{"compound": "hydroxylated (010) face of beta-Ga2O3 bearing 5.8 terminal and 5.8 bridging OH groups per square nanometer", "system": "surface O atom (bonded to 2 Ga, and to Al of the adsorbate; 1.8 Å below the adsorbate-free surface's top heavy atom) beside the adsorbed product of the step O-H* + AlCl3 → O-AlCl2* + HCl, adsorption density 0.73 nm⁻²", "method": "r2SCAN ΔSCF on r2SCAN+rVV10 geometries", "remark": "its lab check passed, but had no case like this; the product may have lower forms", "core-level O 1s binding energy (from the vacuum level of the adsorbate-free surface, calibrated to one measured line) [eV]": 535.74, "core-level O 1s binding-energy shift (relative to the substrate's own line) [eV]": 0.00, "initial-state part of the O 1s shift (relative to the substrate's own line) [eV]": -0.36, "final-state (screening) part of the O 1s shift (relative to the substrate's own line) [eV]": 0.36}
{"compound": "α-Al2O3", "space_group": "R-3c", "system": "La_Al–C_Al center, charge -2, C1 symmetry, local vibrational mode: the highest of 2", "method": "r2SCAN meta-GGA", "remark": "its lab check passed, but had no case like this", "isotope shift of the harmonic wavenumber (¹³C in place of ¹²C at the defect's C) [cm-1]": -21.3, "isotope shift of the harmonic wavenumber (¹⁸O in place of ¹⁶O at an O 1.41 Å from the defect's C) [cm-1]": -18.6}
{"compound": "Y segregated to the coincidence interface between Mo(001) and TiN(001)", "system": "Γ = 1/0.79 atoms/nm², 8:9 interface supercell, twisted by 45°, TiN lattice strained -0.7% and -0.7%", "method": "RPBE", "remark": "the same calculation in r2SCAN missed its lab check; an idealized interface, with no sites tried inside the TiN", "Rice-Wang change in the work of separation per solute atom (negative if embrittling) (solute on the Mo fracture surface) [eV]": -0.96}
{"compound": "free-standing rutile (P42/mnm) TiO2(110) slab with 6 cation layers", "system": "2x1 cell, bare film, Be-doped at 1 Ti sites with 1 O vacancy, cell area 38 Å², dopants in the 2nd cation layer", "method": "r2SCAN+rVV10", "remark": "not checked against measurements", "mean change on doping in the bond vectors of cation layer 1 (counted from the face near the dopants) [Å]": 0.07, "mean change on doping in the bond vectors of cation layer 2 (counted from the face near the dopants) [Å]": 0.65, "mean change on doping in the bond vectors of cation layer 3 (counted from the face near the dopants) [Å]": 0.04, "mean change on doping in the bond vectors of cation layer 4 (counted from the face near the dopants) [Å]": 0.01, "mean change on doping in the bond vectors of cation layer 5 (counted from the face near the dopants) [Å]": 0.01, "mean change on doping in the bond vectors of cation layer 6 (counted from the face near the dopants) [Å]": 0.00}
{"compound": "Si", "system": "O_i–Te_Si center, N↑ − N↓ equivalent to 0 μB at q = +2 and 1 μB at q = +1", "method": "r2SCAN meta-GGA", "remark": "such barriers missed their lab check, and real ones can be far lower", "Marcus capture barrier (electron capture at charge +2) [eV]": 0.85, "classical capture barrier from the configuration-coordinate curves (hole capture at charge +1) [eV]": 1.23, "Marcus capture barrier (hole capture at charge +1) [eV]": 1.44}
{"compound": "amorphous In-Ga-Zn oxide (In:Ga:Zn = 4:2:3)", "system": "O atom (neighbours Ga at 1.96 Å (which has 4 O), Zn at 2.00 Å (4 O), Ga at 2.01 Å (5 O), In at 2.40 Å (6 O)), defect-free, quenched sample 5, 1 eV broadening, energy scale calibrated to ZnO's measured peak", "method": "LAK with a full core hole on r2SCAN geometries", "remark": "not checked against measurements; a learned potential made the glass", "peak cross-section of the O K-edge absorption (1st of 2 peaks) [Mb]": 1.40, "peak cross-section of the O K-edge absorption (2nd of 2 peaks) [Mb]": 0.94}
{"compound": "hydroxylated bixbyite In2O3(111), with 3.4 bridging OH per nm²", "system": "surface O atom (bonded to H and In, and to Mg of the adsorbate; 0.7 Å above the adsorbate-free surface's top heavy atom) beside the adsorbed product of the step O-H* + MgCp2 → O-Mg(C5H5)* + CpH, coverage 0.56 per nm²", "method": "r2SCAN on r2SCAN+rVV10 geometries", "remark": "the product may have lower forms", "Bader charge of O (ground state) [e]": -1.39, "Bader charge of O (with the core hole, counting its charge) [e]": -0.83}
{"compound": "interstitial O near the interface of Al2O3 on cation-terminated In0.5Ga0.5As(001)", "system": "5.8 Å into the amorphous Al2O3 from interface 1, the upper cation-terminated (001) face of In0.5Ga0.5As against Al2O3, bonded to 2 Al + 1 O at charge 0, bonded to 3 Al at charge -2", "method": "HSE06 hybrid DFT", "remark": "one site in one model; one charge is only metastable; includes a wider rearrangement of the stack; not converged with the cell's size; this method missed its lab check; includes rebonding", "mass-weighted displacement ΔQ between the charge states (0/-2) [amu^½ Å]": 17.3}
{"compound": "elementary step SiH3CH3* → SiH2CH3* + H* on CoSi(100) (Co/Si termination) precovered with 1.9 ethylcyclopentadienyl (EtCp) per nm²", "system": "lateral cell area: 1.56 nm²", "method": "harmonic transition-state theory on r2SCAN+rVV10//rev-vdW-DF2", "remark": "the same calculation in rev-vdW-DF2 missed its lab check on clean surfaces' barriers; the slab's lower magnetic state isn't used", "log10 of the backward rate constant in s⁻¹ (300 °C, per site at unit coverages)": 8.6, "log10 of the reaction probability per collision from the gas (300 °C, if the layer doesn't block it)": 0.0}
{"compound": "a P vacancy with added F near the interface of Al2O3 on In-terminated InP(001)", "system": "2.0 Å into the InP from interface 1, the upper cation-terminated (001) face of InP against Al2O3", "method": "HSE06 hybrid DFT", "remark": "one site in one model; a metastable level; includes a wider rearrangement of the stack; its depth differs with its charge; this method missed its lab check", "transition level above valence band of InP (+2/+1) [eV]": 0.80, "transition level above valence band of InP (+1/0) [eV]": 0.04}
{"compound": "(101) face of α-cristobalite (SiO2) bearing 4.9 single silanols (≡Si–OH) per square nanometre", "system": "reaction O-SiMe(OMe)2* + H2O → O-SiMe(OH)(OMe)* + MeOH (co-reactant's ligand exchange; following O-H* + SiMe(OMe)3 → O-SiMe(OMe)2* + MeOH; the grafted Si is bonded to one O of the surface), lateral cell size 1.63 nm²", "method": "transition-state theory on HSE06-D3(BJ)//r2SCAN+rVV10 with a CCSD(T) cluster correction", "remark": "r2SCAN+rVV10 missed its lab check on barriers; a higher saddle may lie on the way", "log10 of the rate constant of crossing the barrier in s⁻¹ (from the adsorbed state, 300 °C)": -0.5, "log10 of the rate constant of crossing the barrier in s⁻¹ (from the adsorbed state, 400 °C)": 1.2}
{"compound": "CH3CH(CH3)OH adsorbed on Rh(111) precovered with 2.5 Me-amd per nm²", "system": "1.57 nm² cell, Me-amd: N,N'-dimethylacetamidinate", "method": "r2SCAN+rVV10//rev-vdW-DF2", "remark": "the same calculation in rev-vdW-DF2 missed its lab check on clean surfaces; the slab's lower magnetic state isn't used; the clean surface's cell may differ in width; it binds differently on the clean surface", "change in adsorption energy from the clean surface (positive if weaker) [eV]": 0.09}
{"compound": "Ir(111)-(2×2)-O (fcc hollow, 1/4 ML)", "system": "band of the bend of OH bonded to two Ir (the higher in wavenumber of 2 such; one mode per cell) at the reacting site after the step Ru(EtCp)2 → C14H17Ru* + H* (Ru(EtCp)2 dissociates at a C-H bond of an ethyl's CH3), A_cell = 1.0 nm²", "method": "DFT (PBEsol)", "remark": "such values missed their lab check in r2SCAN+rVV10; the product may have lower forms", "harmonic wavenumber [cm-1]": 748}
{"compound": "anatase (TiO2)", "system": "Ni_Ti defect, charge +1, spin 1/2, about Cs symmetry, nucleus: O with 3 Ti at 1.92 to 2.00 Å, 2.74 Å from the atom with the most spin, mean of 2 alike", "method": "r2SCAN on HSE06 geometries", "remark": "a lower, rearranged state exists", "quadrupole coupling eQVzz/h of ¹⁷O [MHz]": -1.01, "net spin on the atom (in its Voronoi cell) [electrons]": 0.039}
{"compound": "interstitial N in a stack of amorphous Ta2O5 between TiN(001) electrodes with 5.2 more O per nm²", "system": "0.8 Å from the electrode's outer plane at interface 1, 8.6×10¹³ per cm²", "method": "HSE06 hybrid DFT", "remark": "one site in one model; not checked against measurements", "formation energy at the electrode's Fermi level (against N2 molecules) [eV]": 2.06}
{"compound": "polar orthorhombic (Pca21) HfO2 with Gd on 6.25% of the cation sites and compensating vacancies on 1.56% of the O sites", "system": "epitaxial constraint: polar phase (111), biaxial strain +3%, orientation of lowest energy for this phase, 1 SQS, Hf30Gd2O63", "method": "DFT (PBEsol)", "remark": "not checked against measurements", "energy relative to the polar Pca21 film [meV per formula unit]": 0.0}
{"compound": "amorphous In-Zn oxide (In:Zn = 1:2)", "system": "O atom (bonded to 2 In and 2 Zn; 3.28 Å from the defect) at an O vacancy holding one H (charge -1; as H on metal; the missing O was bonded to 2 In and 2 Zn; nearest metals In at 1.9 Å, Zn at 2.1 Å, Zn at 2.1 Å, In at 2.2 Å and Zn at 3.5 Å)", "method": "r2SCAN meta-GGA", "remark": "not checked against measurements; a learned potential made the glass; it may ionize in a larger cell; metals trap two of the electrons, and in HSE06 such forms are almost never as stable as charge +1; without the cell's charged background, about 0.2 eV higher per unit of positive charge; with the core hole its sign may differ", "initial-state O 1s binding-energy shift (relative to its element's mean in the defect-free film) [eV]": -0.28, "initial-state O 1s binding-energy shift (relative to the same atom without the defect) [eV]": -0.01}
{"compound": "Ga vacancy near the interface of SiO2 on the polar faces of Al0.25Ga0.75N", "system": "distance into Al0.25Ga0.75N from interface 1 of 5.8 Å, interface 1 being the metal-polar (0001) face of Al0.25Ga0.75N against SiO2, neighbours 4 N", "method": "HSE06 hybrid DFT", "remark": "one site in one model; this method missed its lab check", "transition level above valence band of Al0.25Ga0.75N (0/-1) [eV]": 1.51, "transition level below conduction band of Al0.25Ga0.75N (0/-1) [eV]": 2.21, "transition level above valence band of amorphous SiO2 (0/-1) [eV]": 2.40, "transition level below conduction band of amorphous SiO2 (0/-1) [eV]": 5.07}
{"compound": "monoclinic ZrO2", "space_group": "P2_1/c", "system": "Ta_Zr–Sr_Zr center, charge -2, spin 1/2, about C1 symmetry, nucleus: O with 1 Zr at 1.99 Å, 1 Ta at 2.00 Å and 1 Sr at 2.44 Å, 2.0 Å from the atom with the most spin", "method": "PBEsol on HSE06 geometries", "remark": "the sign means little, as η is near 1", "quadrupole coupling eQVzz/h of ¹⁷O [MHz]": -1.54}
{"compound": "reaction Ru(EtCp)(dmpd)* → Ru(CH3C(CH2)CHC(CH2)CH2)(EtCp)* + H* on Ru(10-15) precovered with 11.8 H per nm²", "system": "1.69 nm² cell, dmpd: 2,4-dimethylpentadienyl", "method": "rev-vdW-DF2", "remark": "this method missed its lab check on clean surfaces' barriers", "activation barrier from the adsorbed reactant [eV]": 0.72, "energy of the transition state relative to the gas-phase reactant [eV]": -2.08}
{"compound": "amorphous phase of In-Ga-Zn-O with 2:1:3 cation stoichiometry", "system": "In atom (bonded to 5 O at 2.03 to 2.23 Å), quenched, defect-free, sample ID 6", "method": "r2SCAN with semicore states", "remark": "such values missed their lab check, which had only other elements; a learned potential made the glass", "quadrupole coupling C_Q of ¹¹⁵In [MHz]": -189}
{"compound": "reaction Al(CH3CH(CH2)CH3)Cl2* → Al(CH3CH(CH2)CH3)Cl* + Cl* on Al-terminated D023-ZrAl3(110)", "method": "optB88-vdW//rev-vdW-DF2", "remark": "the same calculation in rev-vdW-DF2 missed its lab check", "activation barrier from the adsorbed reactant [eV]": 0.13, "energy of the transition state relative to the gas-phase reactant [eV]": -1.99}
{"compound": "ScAl", "space_group": "Pm-3m", "system": "free-standing 0.68 nm thick (111) film, 7 atomic layers, both faces Al-terminated", "method": "r2SCAN meta-GGA", "remark": "this method missed its lab check on elements' work functions", "work function [eV]": 4.75}
{"compound": "amorphous In-Ga-Zn oxide (In:Ga:Zn = 3:2:1)", "system": "Zn atom (bonded to 4 O; to 5 O without the defect; 3.97 Å from the defect) at interstitial H (charge -1; as H on metal; nearest metals Zn at 1.7 Å, In at 1.8 Å, In at 2.6 Å, In at 3.3 Å and Ga at 3.7 Å)", "method": "r2SCAN meta-GGA", "remark": "not checked against measurements; a learned potential made the glass; usually not the lowest form at this charge; without the cell's charged background, about 0.2 eV higher per unit of positive charge; with the core hole its sign may differ", "initial-state Zn 1s binding-energy shift (relative to its element's mean in the defect-free film) [eV]": 0.41, "initial-state Zn 1s binding-energy shift (relative to the same atom without the defect) [eV]": 0.22}